Simulation summary

1. baddeleyite (zirconia), substitutional Tc on the Zr site, spin-polarized, total moment 2 μB at charge state -3 and 1 μB at charge state -4, not the lowest-energy structure but a metastable one at charge state -4: HISS (remark: one charge is never the lowest (negative U); the spin is unsure; a lower electronic state was found; one charge would lose its carrier to a band; such values missed their lab check) relaxation energy (charge -3, from the geometry of charge -4) 1.44 eV, Huang Rhys factor (charge -3, from the geometry of charge -4) 45, effective phonon energy (charge -3, along the -3/-4 configuration coordinate) 28 meV, relaxation energy (charge -4, from the geometry of charge -3) 0.96 eV, Huang Rhys factor (charge -4, from the geometry of charge -3) 28, effective phonon energy (charge -4, along the -3/-4 configuration coordinate) 28 meV
2. beta-Si3N4 (P63/m), O on N's site next to a vacancy of N, on the N site with 3 Si neighbours at a mean 1.73 Å and the N site with 3 Si neighbours at a mean 1.74 Å, net spin 1 μB at charge +1 and 0 μB at charge 0: HSE06 hybrid DFT (remark: one charge is never the lowest (negative U); such values missed their lab check) relaxation energy (charge +1, from the geometry of charge 0) 0.99 eV, Huang Rhys factor (charge +1, from the geometry of charge 0) 18, effective phonon energy (charge +1, along the +1/0 configuration coordinate) 47 meV, relaxation energy (charge 0, from the geometry of charge +1) 1.10 eV, Huang Rhys factor (charge 0, from the geometry of charge +1) 19, effective phonon energy (charge 0, along the +1/0 configuration coordinate) 53 meV
3. silicon (Si), Au at a substitutional site next to Cr in an interstitial position, spin state with total moment 3 μB for defect charge 0 and 4 μB for defect charge -1: HISS (remark: such values missed their lab check) relaxation energy (charge 0, from the geometry of charge -1) 0.12 eV, Huang Rhys factor (charge 0, from the geometry of charge -1) 7.0, effective phonon energy (charge 0, along the 0/-1 configuration coordinate) 17 meV, relaxation energy (charge -1, from the geometry of charge 0) 0.11 eV, Huang Rhys factor (charge -1, from the geometry of charge 0) 6.5, effective phonon energy (charge -1, along the 0/-1 configuration coordinate) 16 meV
4. hexagonal lanthanum oxide, substitutional Cr on the La site, spin state with total moment 1 μB for defect charge +4 and 0 μB for defect charge +3: r2SCAN meta-GGA (remark: one charge would lose its carrier to a band; from an extrapolated curve; such values missed their lab check) relaxation energy (charge +4, from the geometry of charge +3) 0.60 eV, Huang Rhys factor (charge +4, from the geometry of charge +3) 24